Calculated properties

When AuPd4W in Pmmm is calculated with r²SCAN, the intraband plasma frequency is 5.11 eV, the square root of the mean-square Fermi velocity is 5.36 ×10⁵ m/s, the ρ0 × λ is 10.8 ×10⁻¹⁶ Ω m², the minimum plasma frequency is 3.84 eV, the highest plasma frequency ωp in any direction is 6.45 eV and the ρ × λ (best axis) is 7.14 ×10⁻¹⁶ Ω m².

We ran r²SCAN on CuGePt2 in Fmmm and found that its intraband plasma frequency is 4.88 eV, its square root of the mean-square Fermi velocity is 7.11 ×10⁵ m/s, its ρ0 × λ is 15.5 ×10⁻¹⁶ Ω m², its minimum plasma frequency is 4.37 eV, its highest plasma frequency ωp in any direction is 5.64 eV and its ρ × λ (best axis) is 11.7 ×10⁻¹⁶ Ω m².

When AgZn in Cmcm is calculated with r²SCAN, the intraband plasma frequency is 8.55 eV, the square root of the mean-square Fermi velocity is 13.4 ×10⁵ m/s, the ρ0 × λ is 9.33 ×10⁻¹⁶ Ω m², the minimum plasma frequency is 7.79 eV, the highest plasma frequency ωp in any direction is 9.12 eV and the ρ × λ (best axis) is 8.52 ×10⁻¹⁶ Ω m².

When C3Ga3V4Zr2 in C2/c is calculated with r²SCAN, the intraband plasma frequency is 2.05 eV, the square root of the mean-square Fermi velocity is 2.16 ×10⁵ m/s, the ρ0 × λ is 28.4 ×10⁻¹⁶ Ω m², the minimum plasma frequency is 1.51 eV, the highest plasma frequency ωp in any direction is 2.40 eV and the ρ × λ (best axis) is 21.8 ×10⁻¹⁶ Ω m².

We ran r²SCAN on CoSiZr2 in Amm2 and found that its intraband plasma frequency is 2.33 eV, its square root of the mean-square Fermi velocity is 2.34 ×10⁵ m/s, its ρ0 × λ is 22.6 ×10⁻¹⁶ Ω m², its minimum plasma frequency is 2.07 eV, its highest plasma frequency ωp in any direction is 2.58 eV and its ρ × λ (best axis) is 17.2 ×10⁻¹⁶ Ω m².

When Ca5Mg4Ag in P4/mmm is calculated with r²SCAN, the intraband plasma frequency is 5.23 eV, the square root of the mean-square Fermi velocity is 6.37 ×10⁵ m/s, the ρ0 × λ is 12.5 ×10⁻¹⁶ Ω m², the minimum plasma frequency is 4.98 eV, the highest plasma frequency ωp in any direction is 5.35 eV and the ρ × λ (best axis) is 11.8 ×10⁻¹⁶ Ω m².

We ran r²SCAN on Y2Ti4Al3C3 in C2/c and found that its intraband plasma frequency is 2.42 eV, its square root of the mean-square Fermi velocity is 3.04 ×10⁵ m/s, its ρ0 × λ is 26.3 ×10⁻¹⁶ Ω m², its minimum plasma frequency is 1.37 eV, its highest plasma frequency ωp in any direction is 2.87 eV and its ρ × λ (best axis) is 18.9 ×10⁻¹⁶ Ω m².

When Ca2In5Pt3 in Cmc2_1 is calculated with r²SCAN, the intraband plasma frequency is 3.54 eV, the square root of the mean-square Fermi velocity is 4.74 ×10⁵ m/s, the ρ0 × λ is 20.2 ×10⁻¹⁶ Ω m², the minimum plasma frequency is 2.40 eV, the highest plasma frequency ωp in any direction is 4.60 eV and the ρ × λ (best axis) is 12.5 ×10⁻¹⁶ Ω m².

When Pd2RhY4 in R-3m is calculated with r²SCAN, the intraband plasma frequency is 3.82 eV, the square root of the mean-square Fermi velocity is 5.02 ×10⁵ m/s, the ρ0 × λ is 17.6 ×10⁻¹⁶ Ω m², the minimum plasma frequency is 3.58 eV, the highest plasma frequency ωp in any direction is 3.94 eV and the ρ × λ (best axis) is 16.8 ×10⁻¹⁶ Ω m².

We ran r²SCAN on Cu3GaPd12 in P4/mmm and found that its intraband plasma frequency is 5.17 eV, its square root of the mean-square Fermi velocity is 3.68 ×10⁵ m/s, its ρ0 × λ is 8.21 ×10⁻¹⁶ Ω m², its minimum plasma frequency is 5.10 eV, its highest plasma frequency ωp in any direction is 5.20 eV and its ρ × λ (best axis) is 8.06 ×10⁻¹⁶ Ω m².

When TaNiP in P21/m is calculated with r²SCAN, the intraband plasma frequency is 2.41 eV, the square root of the mean-square Fermi velocity is 2.37 ×10⁵ m/s, the ρ0 × λ is 21.9 ×10⁻¹⁶ Ω m², the minimum plasma frequency is 2.17 eV, the highest plasma frequency ωp in any direction is 2.64 eV and the ρ × λ (best axis) is 17.8 ×10⁻¹⁶ Ω m².

When Au4PdZn3 in I4/mmm is calculated with r²SCAN, the intraband plasma frequency is 6.95 eV, the square root of the mean-square Fermi velocity is 10.8 ×10⁵ m/s, the ρ0 × λ is 11.6 ×10⁻¹⁶ Ω m², the minimum plasma frequency is 5.79 eV, the highest plasma frequency ωp in any direction is 7.46 eV and the ρ × λ (best axis) is 10.1 ×10⁻¹⁶ Ω m².

We ran r²SCAN on Ba3Pt2Zn4 in C2/m and found that its intraband plasma frequency is 3.14 eV, its square root of the mean-square Fermi velocity is 4.00 ×10⁵ m/s, its ρ0 × λ is 22.3 ×10⁻¹⁶ Ω m², its minimum plasma frequency is 2.33 eV, its highest plasma frequency ωp in any direction is 3.70 eV and its ρ × λ (best axis) is 17.2 ×10⁻¹⁶ Ω m².

We ran r²SCAN on B4Mn3 in Immm and found that its intraband plasma frequency is 3.81 eV, its square root of the mean-square Fermi velocity is 4.19 ×10⁵ m/s, its ρ0 × λ is 15.1 ×10⁻¹⁶ Ω m², its minimum plasma frequency is 2.99 eV, its highest plasma frequency ωp in any direction is 4.26 eV and its ρ × λ (best axis) is 12.3 ×10⁻¹⁶ Ω m².

When RbSe6Zr2 in Immm is calculated with r2SCAN+rVV10, the intraband plasma frequency is 4.35 eV, the square root of the mean-square Fermi velocity is 15.7 ×10⁵ m/s, the ρ0 × λ is 41.6 ×10⁻¹⁶ Ω m², the minimum plasma frequency is 0.09 eV, the highest plasma frequency ωp in any direction is 7.52 eV and the ρ × λ (best axis) is 13.9 ×10⁻¹⁶ Ω m².

We ran r²SCAN on NbTaZr in Imma and found that its intraband plasma frequency is 3.86 eV, its square root of the mean-square Fermi velocity is 2.54 ×10⁵ m/s, its ρ0 × λ is 9.07 ×10⁻¹⁶ Ω m², its minimum plasma frequency is 3.37 eV, its highest plasma frequency ωp in any direction is 4.24 eV and its ρ × λ (best axis) is 7.52 ×10⁻¹⁶ Ω m².

We ran r²SCAN on Cu2GdSi2 in I4/mmm and found that its intraband plasma frequency is 4.77 eV, its square root of the mean-square Fermi velocity is 7.67 ×10⁵ m/s, its ρ0 × λ is 17.1 ×10⁻¹⁶ Ω m², its minimum plasma frequency is 4.73 eV, its highest plasma frequency ωp in any direction is 4.79 eV and its ρ × λ (best axis) is 15.8 ×10⁻¹⁶ Ω m².

When Ba3CuIn in C2/m is calculated with r²SCAN, the intraband plasma frequency is 1.98 eV, the square root of the mean-square Fermi velocity is 3.08 ×10⁵ m/s, the ρ0 × λ is 44.7 ×10⁻¹⁶ Ω m², the minimum plasma frequency is 1.29 eV, the highest plasma frequency ωp in any direction is 2.72 eV and the ρ × λ (best axis) is 29.1 ×10⁻¹⁶ Ω m².

We ran r²SCAN on IrMgRhSi in F-43m and found that its intraband plasma frequency is 4.45 eV, its square root of the mean-square Fermi velocity is 5.40 ×10⁵ m/s and its ρ0 × λ is 18.4 ×10⁻¹⁶ Ω m².

When Hf2Ir3Sn2 in R3m is calculated with r²SCAN, the intraband plasma frequency is 1.96 eV, the square root of the mean-square Fermi velocity is 2.38 ×10⁵ m/s, the ρ0 × λ is 32.8 ×10⁻¹⁶ Ω m², the minimum plasma frequency is 1.85 eV, the highest plasma frequency ωp in any direction is 2.01 eV and the ρ × λ (best axis) is 31.8 ×10⁻¹⁶ Ω m².

When Cu3LaO12Ru4 in Im-3 is calculated with r²SCAN, the intraband plasma frequency is 2.02 eV, the square root of the mean-square Fermi velocity is 2.18 ×10⁵ m/s, the ρ0 × λ is 29.7 ×10⁻¹⁶ Ω m² and the spin polarisation of the current is -100 %.

When Ti3CuC in Cmcm is calculated with r²SCAN, the intraband plasma frequency is 2.65 eV, the square root of the mean-square Fermi velocity is 2.55 ×10⁵ m/s, the ρ0 × λ is 18.4 ×10⁻¹⁶ Ω m², the minimum plasma frequency is 2.14 eV, the highest plasma frequency ωp in any direction is 3.15 eV and the ρ × λ (best axis) is 13.9 ×10⁻¹⁶ Ω m².

We ran r²SCAN on CaCu4Ga in Cmmm and found that its intraband plasma frequency is 6.88 eV, its square root of the mean-square Fermi velocity is 8.37 ×10⁵ m/s, its ρ0 × λ is 9.37 ×10⁻¹⁶ Ω m², its minimum plasma frequency is 5.41 eV, its highest plasma frequency ωp in any direction is 7.64 eV and its ρ × λ (best axis) is 7.60 ×10⁻¹⁶ Ω m².

We ran r²SCAN on Sc2Fe3Ge in P63/mmc and found that its intraband plasma frequency is 0.92 eV, its square root of the mean-square Fermi velocity is 1.81 ×10⁵ m/s, its ρ0 × λ is 109 ×10⁻¹⁶ Ω m², its minimum plasma frequency is 0.87 eV, its highest plasma frequency ωp in any direction is 1.03 eV and its ρ × λ (best axis) is 86.0 ×10⁻¹⁶ Ω m².

We ran r²SCAN on Ca2CuGa in P2_1/m and found that its intraband plasma frequency is 3.75 eV, its square root of the mean-square Fermi velocity is 5.27 ×10⁵ m/s, its ρ0 × λ is 20.1 ×10⁻¹⁶ Ω m², its minimum plasma frequency is 1.98 eV, its highest plasma frequency ωp in any direction is 5.74 eV and its ρ × λ (best axis) is 9.34 ×10⁻¹⁶ Ω m².

When Pt2RhSb in P4/mmm is calculated with r²SCAN, the intraband plasma frequency is 2.84 eV, the square root of the mean-square Fermi velocity is 3.18 ×10⁵ m/s, the ρ0 × λ is 20.4 ×10⁻¹⁶ Ω m², the minimum plasma frequency is 2.83 eV, the highest plasma frequency ωp in any direction is 2.84 eV and the ρ × λ (best axis) is 19.5 ×10⁻¹⁶ Ω m².

When AlMg3Pd3 in R-3m is calculated with r²SCAN, the intraband plasma frequency is 5.52 eV, the square root of the mean-square Fermi velocity is 6.80 ×10⁵ m/s, the ρ0 × λ is 12.5 ×10⁻¹⁶ Ω m², the minimum plasma frequency is 5.41 eV, the highest plasma frequency ωp in any direction is 5.74 eV and the ρ × λ (best axis) is 12.1 ×10⁻¹⁶ Ω m².

When Br4I2MnTl2 in C2/m is calculated with r2SCAN+U+rVV10, the intraband plasma frequency is 0.27 eV, the square root of the mean-square Fermi velocity is 1.97 ×10⁵ m/s, the minimum plasma frequency is 0.11 eV, the highest plasma frequency ωp in any direction is 0.43 eV, the ρ × λ (best axis) is 651 ×10⁻¹⁶ Ω m² and the spin polarisation of the current is 39 %.

When As2BaMg in I4/mmm is calculated with r2SCAN+rVV10, the intraband plasma frequency is 3.57 eV, the square root of the mean-square Fermi velocity is 7.15 ×10⁵ m/s, the ρ0 × λ is 45.1 ×10⁻¹⁶ Ω m², the highest plasma frequency ωp in any direction is 4.37 eV and the ρ × λ (best axis) is 30.3 ×10⁻¹⁶ Ω m².

When CrB-type NiPr is calculated with r²SCAN, the intraband plasma frequency is 4.29 eV, the square root of the mean-square Fermi velocity is 4.52 ×10⁵ m/s, the ρ0 × λ is 12.6 ×10⁻¹⁶ Ω m², the minimum plasma frequency is 3.04 eV, the highest plasma frequency ωp in any direction is 5.08 eV and the ρ × λ (best axis) is 9.02 ×10⁻¹⁶ Ω m².

We ran r²SCAN on AuBa in Fm-3m and found that its intraband plasma frequency is 4.28 eV, its square root of the mean-square Fermi velocity is 6.35 ×10⁵ m/s and its ρ0 × λ is 17.7 ×10⁻¹⁶ Ω m².

We ran r2SCAN+rVV10 on La2RhSe in R-3m and found that its intraband plasma frequency is 3.60 eV, its square root of the mean-square Fermi velocity is 4.70 ×10⁵ m/s, its ρ0 × λ is 18.8 ×10⁻¹⁶ Ω m², its minimum plasma frequency is 3.53 eV, its highest plasma frequency ωp in any direction is 3.74 eV and its ρ × λ (best axis) is 16.0 ×10⁻¹⁶ Ω m².